1. (21-30) Zr<sub>2</sub>P surface (space group P-62m): r²SCAN E<sub>surf</sub> 1.70 J/m^2
2. (10-10) KSnAs surface (space group P6<sub>3</sub>mc): r2SCAN+rVV10 E<sub>surf</sub> 0.56 J/m^2
3. ordered Hf<sub>0.875</sub>Zr<sub>0.125</sub>O<sub>2</sub> (space group P-1): Boltzmann equation in r2SCAN average phonon linewidth-to-frequency ratio at 300 K from the Boltzmann transport equation with r2SCAN 1.43 %
4. BaBe(PO<sub>4</sub>)F (space group Cc): r²SCAN modulus of rigidity (G) 42 GPa, Young's modulus E 106 GPa
5. HfRuGe (space group P-62m): r²SCAN E<sub>f</sub> -0.79 eV atom⁻¹
6. CaPtP (space group Pmc2<sub>1</sub>): r2SCAN+rVV10 magnetic moment per atom 0.00 Bohr magnetons per atom
7. AgCu2NbSe4 (space group P-42m): HSE06 with spin-orbit coupling overall single-axis fraction of the CBM spin texture (HSE06) 50 %, direct–fundamental bandgap difference ΔE<sub>g</sub> in HSE06 with SOC 0.69 eV, HSE06 VBM valley splitting 0.000 meV, HSE06 Rashba fraction of the CBM spin texture 0.00 %, HSE06 Rashba fraction of the VBM spin texture 0.00 %
8. AgCd2AlS4 (space group Cm): HSE computed energy band gap 1.84 eV
9. (010) Sc<sub>6</sub>Ir<sub>2</sub>O surface (space group P2<sub>1</sub>/c): r²SCAN E<sub>surf</sub> 1.29 J/m^2
10. Mn<sub>2</sub>CoB<sub>2</sub> (space group P4/mbm), double counting: fixed, bands: r2scan, kelvin: 600, wavelength: 5000: r2SCAN+DMFT at 600 K with a fixed double counting E<sub>g</sub> from paramagnetic DMFT optics 0.0 eV, R(5000 nm) from DMFT 85 %, DMFT-calculated linear absorption coefficient for 5000 nm light 30.0 per μm, DMFT optical spectral weight below 0.5 eV relative to band theory 87 %, DMFT solar absorptance of a flat surface 39.3 %, DMFT luminous transmittance of a 10 nm thick metallic film 24 %
11. BiRuO4 (space group C2/c), gap: HSE06, wavelength: 238, period: 96, width: 29, height: 144: Meep, on r2SCAN with the gap of HSE06 polarization extinction ratio (PER) of the wire grid at 238 nm 19.1 dB, WGP transmission T (λ = 238 nm) 52 %
12. La<sub>3</sub>Pt<sub>4</sub> (space group R-3): r2SCAN+D4 modulus of rigidity (G) 25 GPa, Young's modulus E 69 GPa
13. MgAs2 (space group I4122): phonons at Γ and the response to a field (r2SCAN) static dielectric constant used in AMSET 12.9, ħω_po 24 meV
14. AsTeSe2 (space group P1): a fit to the RPA's screening (on r2SCAN's bands) range-separation parameter μ 1.02 Å⁻¹
15. Pb<sub>2</sub>OSe (space group P4/nmm): G0W0 with spin-orbit coupling computed energy band gap 1.36 eV
16. (100) BiPtSe surface (space group P2<sub>1</sub>3): RPBE energy of hydrogen adsorption with the revised Perdew–Burke–Ernzerhof (RPBE) functional -0.27 eV